DFT results

With scalar-relativistic LDA, we obtain for a pair of neutral Ti and Te atoms in vacuum (lowest electronic state found, head-on collision, by centre-of-mass energy) (remark: not checked against measurements) an internuclear separation at closest approach for E = 1000 eV of 0.609 Å and an internuclear separation at closest approach for E = 3000 eV of 0.4245 Å.
Calculations on a pair of neutral Sb and Pt atoms in vacuum (lowest electronic state found, head-on collision, by centre-of-mass energy) with scalar-relativistic CCSD(T) (remark: not checked against measurements) yield an internuclear separation at closest approach for E = 300 eV of 1.017 Å.